Fe4B3 [Pnma]
functional: r²SCAN
electrons per atom (filled shells, Fe 3d): 6.7
band centre from the Fermi level (filled shells, Fe 3d): -3.18 eV
electrons per atom (filled shells, B 2p): 2.8
band centre from the Fermi level (filled shells, B 2p): -5.35 eV

FMnSbSr [P4/nmm]
functional: r²SCAN
electron density of states mass: 3.6 m_e
effective density of conduction states at 300 K: 1.7e+20 per cm³
distance to the next conduction band of its spin: 0.00 eV
hole mass: 0.55 m_e
hole density of states mass: 3.8 m_e
effective density of valence states at 300 K: 1.9e+20 per cm³

Ba2NBr [R3m]
functional: r2SCAN + spin-orbit coupling
valence spin splitting: 39 meV
valence spin splitting coefficient α: 0.16 eV Å
conduction spin splitting: 0.00 meV

CaLa2NbO6 [R-3]
functional: r²SCAN
electron mass (in the ab plane): 5.4 m_e
electron mass (along c): 3.8 m_e

Ba5(BO3)3(CN) [C2221]
functional: r²SCAN
elastic constant (C11): 124 GPa
elastic constant (C12): 44.7 GPa
elastic constant (C13): 52.3 GPa
elastic constant (C22): 92.5 GPa
elastic constant (C23): 46.7 GPa
elastic constant (C33): 99.7 GPa

PdPt12Rh3 [P4/mmm]
functional: r²SCAN
states at the Fermi level per eV per atom of its element (Rh 4d): 1.65
states at the Fermi level per eV per atom of its element (Pd 4d): 0.91
states at the Fermi level per eV per atom of its element (Pt 5d): 1.13

Ba3Rh4Sn4 [I-43m]
functional: r²SCAN
wavelength (dip in reflectance): 410 nm
reflectance (dip in reflectance): 40 %

AsCo2NSr [Cmcm]
functional: r²SCAN
formation energy: -0.5 eV/atom

Cs2F6NaNp [Fm-3m]
functional: r²SCAN
nearest neighbours (Na–F): 2.31 Å
nearest neighbours (Np–F): 2.31 Å
nearest neighbours (Cs–F): 3.26 Å

Ca8Mg [I4/mmm]
functional: r²SCAN
absorption of a small sphere in water (400 to 700 nm): 77 μm²/μm³
absorption of a small sphere in water (700 to 1350 nm): 5.1 μm²/μm³

AuLa2PdRh [P21/m]
functional: r²SCAN
formation energy: -0.8 eV/atom

Mg5Zr [C2/m]
functional: r²SCAN
colour CIELAB (L*): 85
colour CIELAB (a*): 1
colour CIELAB (b*): -3
colour CIELAB (C*): 3